PET-MAD-S 1.6 (machine-learned potential) predicts that MoWTi4Al6 (Cm) (remark: doubtful: it relaxed to a cell whose proportions differ from the given one's by over 8%) has a ΔEf of -0.31 eV atom⁻¹. MACE-MPA-0 (machine-learned potential) predicts that Hf₃ZrNb₂V₂N₈ (P1) has a ΔEf of -1.40 eV atom⁻¹. N12 predicts that BaAg₅Zn₂ (Immm) (remark: doubtful: it includes the strain energy of another functional's geometry) has a ΔEf of -0.03 eV atom⁻¹. DFT-PBEsol predicts that VCoSi (Pnma) has a ΔEf of -0.67 eV atom⁻¹. DFT (r2SCAN) predicts that Mo₂VReTe₈ (Pmm2) (remark: doubtful: it includes the strain energy of another functional's geometry) has a ΔEf of -0.20 eV atom⁻¹. hybrid DFT (HSE06) gives ZrMoSi (Pnma) (remark: doubtful: it includes the strain energy of another functional's geometry) a ΔEf of -0.81 eV atom⁻¹. DFT-PBEsol predicts that Au₅Al (P-62m) has a ΔEf of -0.17 eV atom⁻¹. SOGGA11 predicts that CaCuF5 (C2/c) (remark: not the ground state; doubtful: it includes the strain energy of another functional's geometry) has a ΔEf of -2.17 eV atom⁻¹. SevenNet-0 (machine-learned potential) gives HfRu₂Ge (Fm-3m) a ΔEf of -0.63 eV atom⁻¹. DFT-PBEsol predicts that SrMgZnGa₂ (I-4m2) has a ΔEf of -0.35 eV atom⁻¹. SG4 predicts that Ba₂HgSbBi (Cmc2₁) (remark: doubtful: it includes the strain energy of another functional's geometry) has a ΔEf of -0.78 eV atom⁻¹. r²SCAN+D3(BJ) predicts that WVMo₂Se₈ (Cm) (remark: doubtful: it includes the strain energy of another functional's geometry) has a ΔEf of -0.72 eV atom⁻¹. DFT (r2SCAN) gives Pd₈Cu₂In (C2/m) a ΔEf of -0.23 eV atom⁻¹. hybrid DFT (HSE06) gives Pd₂Cu₃Ga₈ (Cmmm) (remark: doubtful: it includes the strain energy of another functional's geometry) a ΔEf of -0.29 eV atom⁻¹. SG4 gives CaPb₄S₅ (Immm) a ΔEf of -0.81 eV atom⁻¹. DFT (LDA) predicts that Zr₆NiGe₂ (P-62m) (remark: doubtful: it includes the strain energy of another functional's geometry) has a ΔEf of -0.61 eV atom⁻¹. DFT-PBEsol predicts that Mn₂Fe₄GeGa (Amm2) has a ΔEf of -0.11 eV atom⁻¹. DFT (r2SCAN) gives CaMg2S3 (P-3m1) a ΔEf of -1.93 eV atom⁻¹. DFT (LDA) predicts that a freestanding sheet of InSbSTe₂ (Pm) (1 layer) (remark: doubtful: it includes the strain energy of another functional's geometry) has a ΔEf of -0.22 eV atom⁻¹. DFT-PBEsol gives Cu₃AgO₄ (Fmmm) a ΔEf of -0.49 eV atom⁻¹. PET-OMat-S (machine-learned potential) gives Hf2TaSi2 (P4/mbm) a ΔEf of -0.80 eV atom⁻¹. vdW-DF gives Hf₂ZrTiPd₄Ge₈ (I4mm) (remark: doubtful: it includes the strain energy of another functional's geometry) a ΔEf of -0.34 eV atom⁻¹. hybrid DFT (HSE06) predicts that Sn2GeTe2Se2 (C2/m) has a ΔEf of -0.17 eV atom⁻¹. BEEF-vdW predicts that PdAu₃Sn₆ (P2₁/c) (remark: doubtful: it includes the strain energy of another functional's geometry) has a ΔEf of -0.11 eV atom⁻¹. DFT-PBEsol predicts that Ca₂Nb₂SnGe (Cmcm) has a ΔEf of -0.39 eV atom⁻¹. OFR2 predicts that Y₂Al (Pnma) (remark: doubtful: it includes the strain energy of another functional's geometry) has a ΔEf of -0.34 eV atom⁻¹. PET-OMat-S (machine-learned potential) gives HfPtCuIn (F-43m) a ΔEf of -0.56 eV atom⁻¹. DFT (LDA) predicts that IrRuO₄ (P2₁/c) (remark: doubtful: it includes the strain energy of another functional's geometry) has a ΔEf of -1.36 eV atom⁻¹. r²SCAN+D3(BJ) gives NbPd₂ (I4/mmm) a ΔEf of -0.40 eV atom⁻¹. DFT (r2SCAN) predicts that ordered Ba₀.₇₅Sr₀.₂₅O₂ (Fmmm) has a ΔEf of -2.07 eV atom⁻¹. LAK gives Mg₈S₃O₂SeTe₂ (Pmm2) (remark: doubtful: it includes the strain energy of another functional's geometry) a ΔEf of -1.56 eV atom⁻¹. TM predicts that Cu₂ZnSiSSe₃ (Cm) (remark: doubtful: it includes the strain energy of another functional's geometry) has a ΔEf of -0.36 eV atom⁻¹.